With GGA-PBE, we obtain for β-GaN (under 8 GPa) a mean electronic relative permittivity of 5.699. In the lab, GaN (zinc blende, F-43m) at ambient pressure shows an electronic permittivity of 5.35 (single crystal, 300 K).

With PET-OMat-S (machine-learned potential), we obtain for Na$_{2}$CaNI (space group P4/mmm, No. 123) (+3% axial strain in the [100] direction) a volume of 24 Å³ per atom.